Calculated properties

DFT (r2SCAN) run on α-silicon nitride, Sn dopant on a Si site, on the 6c site with 4 N neighbours at a mean 1.74 Å finished: shortest Sn–N separation, defect charge -2 = 2.14 angstrom, displacement of Sn from the lattice site in charge state -2 = 1.82 angstrom
DFT (r2SCAN) run on Al7BN8 (space group Cm), Sn on Al's site, an ordered alloy, on the 4b site with 4 N neighbours at a mean 1.90 Å finished: shortest Sn–N separation, defect charge 0 = 2.07 angstrom, displacement of Sn from the lattice site in charge state 0 = 0.21 angstrom, shortest Sn–N separation, defect charge -1 = 2.11 angstrom, displacement of Sn from the lattice site in charge state -1 = 0.33 angstrom